Computed values

| Crystal | Symmetry | Functional | Volume [Å³ per atom] |
|---|---|---|---|
| Cs2KB6O10Br | Cm | r²SCAN | 14.1 |